Computed values

| Crystal | Space group | System | Theory | Remark | Result |
|---|---|---|---|---|---|
| HfZrO4 | Pc, No. 7 | substitutional Al on the Zr site adjacent to substitutional Ga on the Hf site, ferroelectric orthorhombic phase with alternating (001) planes of Hf and Zr, q = -2 | r2SCAN meta-GGA | such values missed their lab check | initial-state O 1s binding-energy shift from the perfect crystal (one atom 0.9 Å from the defect's centre) -0.48 eV; initial-state O 1s binding-energy shift from the perfect crystal (one atom 1.9 Å from the defect's centre) -0.42 eV; initial-state O 1s binding-energy shift from the perfect crystal (one atom 2.4 Å from the defect's centre) -0.17 eV; initial-state O 1s binding-energy shift from the perfect crystal (one atom 2.6 Å from the defect's centre) -0.21 eV; initial-state O 1s binding-energy shift from the perfect crystal (one atom 2.7 Å from the defect's centre) -0.65 eV; initial-state O 1s binding-energy shift from the perfect crystal (one atom 2.9 Å from the defect's centre, the lower in value of 2 sorts there) -0.80 eV |
| amorphous HfO2 with a surface OH density of 6.7 nm⁻² | - | band of the Hf-O stretch of OH bonded to Hf (mixed with the bend of OH bonded to Hf; 2 modes per cell) at the reacting site before the step O-H* + MoO2Cl2 → O-MoO2Cl* + HCl, simulation cell of 1.2 nm² | rev-vdW-DF2 | one small patch, and a learned potential made the glass | mean length of the stretching bonds 2.023 Å |
| reaction Ru(chd)(CO)* → Ru(chd)* + CO* on Al/Ru-terminated RuAl(110) | - | chd: 1,3-cyclohexadiene | rev-vdW-DF2 | this method puts whole depositions too far uphill | reaction energy (each species adsorbed separately) -0.11 eV |
| grain boundary diffusion of Cl along the Σ3(112)[1-10] symmetric tilt boundary of fcc Cu | - | - | RPBE | the same calculation in r2SCAN missed its lab check | migration barrier of the pair of substitutional Cl and a vacancy on Cu sites (along [11-1]) 0.99 eV; migration barrier of the Cl interstitial or interstitialcy (along [1-10]) 0.35 eV; migration barrier of the Cl interstitial or interstitialcy (along [11-1]) 0.54 eV |
| tetragonal SrTiO3 | I4/mcm | Pt on Ti's site, charge -1, spin 1/2, about C1 symmetry, nucleus: O with 1 Ti at 1.81 Å, 1 Pt at 2.17 Å and 3 Sr at 2.53 to 2.91 Å, 2.17 Å from the atom with the most spin | DD-PBE0 on HSE06 geometries | some of the distortion may be the host's own | isotropic ¹⁷O hyperfine coupling a -129 MHz; axial ¹⁷O hyperfine coupling b (A∥ = a + 2b) -16.6 MHz; quadrupole coupling eQVzz/h of ¹⁷O -3.29 MHz; net spin on the atom (in its Voronoi cell) 0.112 electrons |
| aqueous reaction of OH⁻ and N(CH3)4⁺ with Si(OH)3-NHSi(OH)3 (a model cluster for Si3N4) that breaks the Si–N bond | - | microsolvated by 3 additional H2O, c(preassociated etchant) = 1 mol/L, associative path | PBE0-D3(BJ)/SMD//B3LYP-D4 | this method missed its lab check; the change with temperature is unreliable; ωB97M-V's Si-N barriers are far below those from measured etch rates | log10 of the Eyring rate per bond in s⁻¹ (80 °C, 1 mol/L of preassociated etchant) 4.6 |
| polar Pca2₁ HfO2 with cation-site fractions of 3.12% Ca and 6.25% Ta | - | zero stress, one Hf29Ta2CaO64 special quasirandom structure (SQS) | DFT-LDA | not checked against measurements | Hill bulk modulus 233 GPa; Hill shear modulus 118 GPa |
| amorphous mixed oxide of indium, gallium and zinc in the atomic proportions 1:1:4 | - | Zn atom (bonded to 5 O; 3.77 Å from the defect) at an O vacancy with one H 3.4 Å away (charge -1; as H on metal; the missing O was bonded to 1 Ga and 2 Zn; the metals nearest to the vacant site are Zn at 1.6 Å, Zn at 1.7 Å, Zn at 2.1 Å, Zn at 2.2 Å and Zn at 3.3 Å) | r2SCAN meta-GGA | such values missed their lab check; a learned potential made the glass; it may ionize in a larger cell; metals trap two of the electrons, and in HSE06 such forms are almost never as stable as charge +1; includes a lasting rearrangement of the glass | quadrupole coupling C_Q of ⁶⁷Zn 19.1 MHz; field-gradient asymmetry η 0.31 |
| pristine p(2×2)-reconstructed Ge(100) with buckled dimers | - | surface Ge atom (bonded to 3 Ge, and to Sn of the adsorbate; 0.8 Å below the adsorbate-free surface's top heavy atom) beside the adsorbed product of the step Sn(NMe2)4 → Sn(NMe2)3* + NMe2*, at a coverage of 0.78/nm² | HSE06 ΔSCF on r2SCAN+rVV10 geometries | its lab check passed, but had no case like this; a 3p hole stands in for the 3d one; the product may have lower forms | core-level Ge 3d5/2 binding energy (from the vacuum level of the adsorbate-free surface, calibrated to one measured line) 34.34 eV; core-level Ge 3d5/2 binding-energy shift (relative to the substrate's own line) 0.51 eV |
| rutile TiO2 | P42/mnm | Ir on Ti's site, charge +3, spin 1, about D2h symmetry, nucleus: O with 3 Ti at 1.94 to 1.98 Å, 3.54 Å from the atom with the most spin, mean of 4 alike | HSE06 hybrid DFT | the ground state is unsure | isotropic ¹⁷O hyperfine coupling a -1.46 MHz; axial ¹⁷O hyperfine coupling b (A∥ = a + 2b) -0.62 MHz; quadrupole coupling eQVzz/h of ¹⁷O 1.80 MHz; field-gradient asymmetry η 0.76; net spin on the atom (in its Voronoi cell) 0.011 electrons; net p spin on the atom (in its PAW sphere) 0.011 electrons |
| gaseous GeMe3(SMe) | - | name: (methanethiolato)trimethylgermane | G0W0@ωB97X-D3(BJ)//ωB97X-D3(BJ) | not checked against measurements | binding energy of occupied level 10 (counted from the highest, with levels of like energy grouped) 22.1 eV; binding energy of occupied level 11 (counted from the highest, with levels of like energy grouped) 23.0 eV; binding energy of occupied level 12 (counted from the highest, with levels of like energy grouped) 24.0 eV |
| Si on Ga's site with added H near the interface of Si3N4 on the polar faces of GaN | - | at a depth of 0.8 Å in GaN, measured from interface 1 between its Ga face (0001) and Si3N4 | TASK | one site in one model; one charge is only metastable; its depth differs with its charge; the same calculation in HSE06 missed its lab check | transition level above valence band of GaN (+2/+1) 3.66 eV |
| hafnon (HfSiO4) | - | Pd in an interstitial position | r2SCAN with HSE06 band edges | a lower state may be missing; such peaks were too low in GaN | emission peak if radiative (electron capture at charge +1) 2.61 eV |
| amorphous In-Ga-Zn oxide (In:Ga:Zn = 1:4:1) | - | O atom (bonded to 4 Ga; 3.67 Å from the defect) at interstitial H (charge -1; as a hydroxyl; nearest metals Zn at 2.3 Å, Ga at 2.3 Å, In at 2.5 Å, Ga at 2.8 Å and Ga at 3.0 Å) | HSE06 on r2SCAN geometries | such values missed their lab check; a learned potential made the glass; metals trap two of the electrons, and in HSE06 such forms are almost never as stable as charge +1 | quadrupole coupling C_Q of ¹⁷O 2.13 MHz |
| alpha-quartz GeO2 | - | substitutional P on the Ge site adjacent to a Ge monovacancy, charge -3, atom: O with 1 P at 1.47 Å, 1.5 Å from the defect | HSE06 ΔSCF on r2SCAN geometries | such values missed their lab check | core-level O 1s binding-energy shift (relative to the perfect crystal) -2.84 eV |
| a-GaZnO (Ga:Zn = 2:1) | - | O atom (bonded to 2 Ga and 1 Zn at 1.84 to 1.90 Å), no defects, quench #7 | r2SCAN meta-GGA | such values missed their lab check; a learned potential made the glass | quadrupole coupling C_Q of ¹⁷O 5.39 MHz; field-gradient asymmetry η 0.06 |
| reaction Al(CH3CH(CH2)CH3)3* → Al(CH3CH(CH2)CH3)2* + CH3CH(CH2)CH3* on Al-terminated NiAl(100) | - | - | harmonic transition-state theory on optB88-vdW//rev-vdW-DF2 | the same calculation in rev-vdW-DF2 missed its lab check on barriers | log10 of the forward rate constant in s⁻¹ (200 °C) 12.4; log10 of the forward rate constant in s⁻¹ (300 °C) 12.4; log10 of the forward rate constant in s⁻¹ (400 °C) 12.5; log10 of the backward rate constant in s⁻¹ (300 °C, per site at unit coverages) 3.6; log10 of the reaction probability per collision from the gas (300 °C) 0.0 |
| Al 5-atom cluster supported on TiN(111) with a complete F layer occupying the next layer of N sites | - | lowest-energy non-flat-lying structure | r2SCAN+rVV10 | an idealized termination | shortest Al-Al distance within the cluster 2.39 Å; shortest distance to a surface F atom 1.82 Å; net Bader charge on the cluster 1.09 e; net Hirshfeld spin moment on the cluster 0.0 μB; adhesion energy against the free cluster frozen in this shape (positive if bound) 0.88 eV |
| reaction 2 WOCl4(g) + 3/2 Si2H6(g) → W(s) + WO2Cl2(g) + 3 SiCl2(g) + 9/2 H2(g) | - | - | r2SCAN+rVV10//rev-vdW-DF2 | this method missed its lab check, putting depositions too far uphill | electronic reaction energy 1.94 eV; reaction free energy with each gas at 1 bar (200 °C) -1.55 eV; reaction free energy with each gas at 1 bar (300 °C) -2.21 eV; reaction free energy with each gas at 1 bar (400 °C) -2.86 eV |
| amorphous mixed oxide of indium, gallium and zinc in the atomic proportions 2:3:1 | - | Ga atom (with a share of the trapped electrons; neighbours O at 1.87, 1.87 and 1.89 Å; nearest metal Ga at 2.64 Å; 1.59 Å from the defect) at an O vacancy (charge 0; the missing O was bonded to 1 In and 2 Ga; nearest metals Ga at 1.6 Å, Ga at 1.6 Å, In at 2.3 Å, Ga at 3.5 Å and Ga at 3.8 Å) | r2SCAN ΔSCF | not checked against measurements; a learned potential made the glass | core-level Ga 2p binding-energy shift (relative to its element's mean in the defect-free film) -0.35 eV |
| a-GaZnO (Ga:Zn = 1:5) | - | Zn atom (bonded to 4 O; 3.42 Å from the defect) at an O vacancy with one H 2.3 Å away (charge -1; as H on metal; the missing O was bonded to 2 Ga and 1 Zn; the metals nearest to the vacant site are Ga at 1.6 Å, Ga at 1.8 Å, Zn at 2.5 Å, Zn at 2.9 Å and Zn at 3.3 Å) | HSE06 on r2SCAN geometries | such values missed their lab check; a learned potential made the glass; metals trap two of the electrons, and in HSE06 such forms are almost never as stable as charge +1 | quadrupole coupling C_Q of ⁶⁷Zn 26.6 MHz |
| h-BN | - | B monovacancy, at the measured lattice, charge 0, spin 1/2, about C2v symmetry, nucleus: B with 3 N at 1.41 to 1.45 Å, 1.41 Å from the atom with the most spin, mean of 2 alike | r2SCAN on HSE06 geometries | may be spin-contaminated; in a test radical the isotropic part was over 25% off the all-electron value | isotropic ¹¹B hyperfine coupling a -18.1 MHz; axial ¹¹B hyperfine coupling b (A∥ = a + 2b) 6.28 MHz |
| bare In0.5Ga0.5As(110) | - | etch step *AsH2 + *AsH → *As + AsH3(g) (AsH3 forming from AsH2 and a neighbouring AsH; once the site has reacted with 3 HCl), 1.46 nm² cell | HSE06-D3(BJ)//r2SCAN+rVV10 | not checked against measurements; other bonds change too; the alloy is an ordered stand-in; the initial surface may have a lower form; the product's form varies between like surfaces | reaction energy (to the separated products) 0.83 eV |
| gas-phase reaction MoBr4 + H2O2 → Mo(OOH)Br3 + HBr | - | - | transition-state theory with Eckart tunneling on r2SCAN-D4//ωB97X-D3(BJ) | the same calculation in ωB97M-V missed its lab check on rates | log10 of the rate constant in cm³ molecule⁻¹ s⁻¹ (100 °C, high-pressure limit) -14.4; log10 of the rate constant in cm³ molecule⁻¹ s⁻¹ (200 °C, high-pressure limit) -14.2; log10 of the rate constant in cm³ molecule⁻¹ s⁻¹ (300 °C, high-pressure limit) -14.1; log10 of the rate constant in cm³ molecule⁻¹ s⁻¹ (400 °C, high-pressure limit) -14.0 |